First-principles data

Calculations on substitutional S on the O site (site 1 of 3) in MnScO3 (P2_1/c, No. 14) (1 in every 24 substituted) with r²SCAN0 (remark: not the ground state) yield a calculated largest energy gap near the Fermi level of 3.276 eV, a calculated gap between the highest occupied and lowest unoccupied levels of 3.276 eV, a total spin magnetic moment of the cell of 32 μB and a maximum local spin moment of 3.844 μB.